When Pr2SeS2 [Pnma] (start: r²SCAN, carriers: electrons) is calculated with G₀W₀@r²SCAN (remark: without spin-orbit coupling), the G0W0 electron effective mass along the lightest direction is 0.37 mₑ, the me* (G0W0, heaviest direction) is 0.40 mₑ, the assured DOS mass md* for electrons from G₀W₀ is 0.38 mₑ, the G0W0 Fermi surface complexity factor for electrons is 1 and the assured electron complexity factor (G0W0) is 1.
When ordered In0.8Ga0.2As [I-4m2] (start: HSE06, carriers: electrons) is calculated with G₀W₀@HSE06, the G0W0 electron effective mass along the lightest direction is 0.04 mₑ, the me* (G0W0, heaviest direction) is 0.04 mₑ, the assured DOS mass md* for electrons from G₀W₀ is 0.03 mₑ, the G0W0 Fermi surface complexity factor for electrons is 0.8 and the assured electron complexity factor (G0W0) is 0.8.